Calculated properties

Mg2Cd2STe3 (space group C2), As atom occupying a Te lattice site (As(Te)) (site 2 of 2), substitution level 1/12 by DD-r2SCANH => computed energy separation between the highest filled and lowest empty states 1.287 eV, M_tot per cell 1 Bohr magnetons, largest atomic spin magnetic moment 0.463 Bohr magnetons
CaFeTaO5 (space group C2/c), neutral Fe-on-Ca antisite defect (Fe(Ca)), supercell of 32 atoms by HSE => computed energy separation between the highest filled and lowest empty states 1.826 eV, M_tot per cell 4 Bohr magnetons, largest atomic spin magnetic moment 4.119 Bohr magnetons